Simulation summary

TiFe$_4$Ga$_8$ [I4/mmm] was studied in DFT (r2SCAN), where its volume equals 14.1 Å³/atom. Sc$_2$SeS$_2$ [C2/c] was studied in r2SCAN+rVV10, where its volume equals 22.0 Å³/atom. Ni$_2$PtO$_4$ [Imma] was studied in r2SCAN+U, where its volume equals 11.0 Å³/atom. Within DFT (r2SCAN), CaNiSnN$_2$ [R3m] (no spin) is found to have a volume of 14.0 Å³/atom. Within hybrid DFT (HSE06), Li$_3$AlSiO$_4$(CO$_3$) [P2$_1$/m] is found to have a volume of 9.6 Å³/atom. ZnGaPO [P2$_1$] was studied in r2SCAN+rVV10, where its volume equals 16.0 Å³/atom. Within DFT (r2SCAN), La4Zn5P [Cmcm] is found to have a volume of 25.5 Å³/atom. Fe$_6$Ga$_2$B [Pnnm] was studied in revTPSS, where its volume equals 11.1 Å³/atom.